Formula; Space group; Method; Mean Bader basin volume (Hg) [Å³]; Mean Bader basin volume (Ni) [Å³]; Mean Bader basin volume (Ge) [Å³]; Mean Bader basin volume (O) [Å³]
HgNiGe2O6; C2/c; r2SCAN+U; 17.8; 9.1; 7.8; 13.3